We ran HSEsol on the Pb_{Al} defect (site 1 of 2) in In4Al2P5As (#25) (sublattice concentration 1/4) and found that its theoretical energy gap between occupied and unoccupied states is 0.000 eV.
We ran r²SCAN+D3(BJ) on Sb substituting for Se (site 3 of 4) in Hf5S4Se4Te2 (Cm) (1 in 8) and found that its theoretical energy gap between occupied and unoccupied states is 0.000 eV.
We ran LDA on the As_{N} defect in In6NP5 (#156) (sublattice concentration 1/4) and found that its theoretical energy gap between occupied and unoccupied states is 0.000 eV.
We ran HSE06 on the Pb_{In} defect (site 6 of 8) in In4NP3 (#160) (12.5% Pb doping) and found that its theoretical energy gap between occupied and unoccupied states is 0.000 eV.
When the neutral P_{Sb} defect (site 2 of 2) in ordered InP0.5Sb0.5 (#1) (36-atom simulation cell) is calculated with SCAN+rVV10, the theoretical energy gap between occupied and unoccupied states is 0.015 eV.
We ran PBEsol on ordered HgS0.25Te0.75 (#115) and found that its theoretical energy gap between occupied and unoccupied states is 0.000 eV.
When the Pt_{Cu} defect in stannite Cu2CdSnSe4 (#121) (sublattice concentration 1/8) is calculated with r2SCAN, the theoretical energy gap between occupied and unoccupied states is 0.000 eV.
When the Si_{Cu} defect in 2H-YCuO2 (#194) (sublattice concentration 1/8) is calculated with sX-LDA, the theoretical energy gap between occupied and unoccupied states is 0.782 eV, the total magnetic moment per cell is 1 Bohr magnetons and the largest local spin magnetic moment μ_spin is 0.130 Bohr magnetons.
When the neutral V_{Sb} defect in RbAlSbH (#160) (32-atom simulation cell) is calculated with r²SCAN+D3(BJ)-ATM (remark: doubtful: the moment doesn't fit the electron count, so bands are partly filled on this k-mesh), the theoretical energy gap between occupied and unoccupied states is 0.000 eV.
We ran DD-r²SCANH on substitutional vanadium on the indium site in InGaZnO4 (#160) (sublattice concentration 1/4) and found that its theoretical energy gap between occupied and unoccupied states is 3.570 eV, its total magnetic moment per cell is 2 Bohr magnetons and its largest local spin magnetic moment μ_spin is 1.723 Bohr magnetons.
When the Pb_{Ga} defect (site 1 of 2) in InGaAlP3 (#6) (sublattice concentration 1/4) is calculated with HSE06, the theoretical energy gap between occupied and unoccupied states is 0.000 eV.
We ran PBEsol on the neutral C_{i} defect in Ca8AuBi5 (#82) (28-atom simulation cell) and found that its theoretical energy gap between occupied and unoccupied states is 0.094 eV.
We ran vdW-DF-C09 on the Ru_{Ir} defect in NaBaIrH6 (#216) (sublattice concentration 1/4) (remark: doubtful: the run may have ended in a false, metastable or unconverged electronic or spin state) and found that its theoretical energy gap between occupied and unoccupied states is 0.000 eV.
When In5Al2SiSb6 (#1) (two dopants in close proximity) is calculated with r2SCAN, the theoretical energy gap between occupied and unoccupied states is 0.000 eV.
We ran PBEsol on Ga4AlSb5 (Cm) and found that its theoretical energy gap between occupied and unoccupied states is 0.140 eV.
We ran HSE06 on the In_{Pb} defect (site 2 of 4) in ordered PbS0.125Te0.875 (#2) (sublattice concentration 1/16) and found that its theoretical energy gap between occupied and unoccupied states is 0.000 eV.
When ordered Ga0.375Al0.625As0.5Sb0.5 (#160) is calculated with PBEsol (remark: doubtful: it relaxed to a cell whose proportions differ from the given one's by over 8%), the theoretical energy gap between occupied and unoccupied states is 0.000 eV.
We ran MGGAC on the neutral F_{i} defect in SrPtWO6 (#149) (27-atom simulation cell) and found that its theoretical energy gap between occupied and unoccupied states is 0.959 eV.
When BaIrPtO6 (#149) is calculated with r2SCAN, the theoretical energy gap between occupied and unoccupied states is 0.134 eV.
We ran PBEsol on Cd substituting for Cu in CuF3 (R-3c) (1 in 8) and found that its theoretical energy gap between occupied and unoccupied states is 0.000 eV.
We ran HSE06 on the neutral V_{In} defect (site 5 of 5) in ordered InAs0.75Sb0.25 (#1) (32-atom simulation cell) (remark: doubtful: a missing or small moment may come from starting with too little spin, or none) and found that its theoretical energy gap between occupied and unoccupied states is 0.000 eV.
When a neutral Pt vacancy (site 1 of 2) in TiSnPt2S8 (P3m1) (36-atom cell) is calculated with r²SCAN+rVV10 (remark: doubtful: the moment doesn't fit the electron count, so bands are partly filled on this k-mesh), the theoretical energy gap between occupied and unoccupied states is 0.000 eV.
When the Zr_{Sc} defect in ScSi2TaO8 (#82) (sublattice concentration 1/4) is calculated with HSE06, the theoretical energy gap between occupied and unoccupied states is 0.000 eV, the total magnetic moment per cell is 1 Bohr magnetons and the largest local spin magnetic moment μ_spin is 0.136 Bohr magnetons.
We ran PBEsol on In substituting for Ge (site 4 of 9) in Ge9Si (Cm) (1 in 45) and found that its theoretical energy gap between occupied and unoccupied states is 0.000 eV.
When Sn4SiGe3 (Pm) is calculated with HISS+SOC, the theoretical energy gap between occupied and unoccupied states is 0.150 eV.
We ran r²SCAN+rVV10 on substitutional vanadium on the tin site in thoreaulite (Ta2SnO6) (sublattice concentration 1/4) and found that its theoretical energy gap between occupied and unoccupied states is 1.046 eV.
We ran r²SCAN+D3(BJ)-ATM on In8N3P2As3 (#6) and found that its theoretical energy gap between occupied and unoccupied states is 0.000 eV.
We ran PBE0 on VNbO4 (#51) and found that its theoretical energy gap between occupied and unoccupied states is 2.401 eV and its largest local spin magnetic moment μ_spin is 1.518 Bohr magnetons.
We ran LDA on the Zr_{Bi} defect (site 3 of 3) in Bi3InTe6 (#8) (sublattice concentration 1/9) (remark: doubtful: the moment doesn't fit the electron count, so bands are partly filled on this k-mesh) and found that its theoretical energy gap between occupied and unoccupied states is 0.000 eV.
We ran HSE06 on the Ni_{In} defect (site 1 of 2) in bixbyite In2O3 (sublattice concentration 1/16) and found that its theoretical energy gap between occupied and unoccupied states is 1.142 eV, its total magnetic moment per cell is 1 Bohr magnetons and its largest local spin magnetic moment μ_spin is 1.134 Bohr magnetons.
When the neutral V_{C} defect (site 1 of 4) in TiSi5C6 (#146) (48-atom simulation cell) is calculated with MN15, the theoretical energy gap between occupied and unoccupied states is 2.626 eV.
We ran DD-RSH-CAM on the Ga_{Ti} defect in CsNaTiO3 (#63) (sublattice concentration 1/8) and found that its theoretical energy gap between occupied and unoccupied states is 4.544 eV, its total magnetic moment per cell is 1 Bohr magnetons and its largest local spin magnetic moment μ_spin is 0.861 Bohr magnetons.